- Y2Co5As2 in P4/mmm, No. 123: LDA energy of formation -0.41 eV/atom
- Cu6Se in R-3m, No. 166: r2SCAN energy of formation 0.10 eV/atom
- Rh3Te2 in R32, No. 155: SCAN energy of formation -0.30 eV/atom
- Y4PSe2O in P2/m: TPSS energy of formation -2.07 eV/atom